{"formula": "Zr9C8", "sg": "P-31m", "case": "copper dissolved at low concentration", "xc": "r²SCAN", "lattice volume change per dissolved copper atom [Å³]": 9.1}
{"formula": "rock-salt TiC", "sg": "Fm-3m", "case": "dilute Cu solute", "xc": "r²SCAN", "lattice volume change per dissolved copper atom [Å³]": 9.7}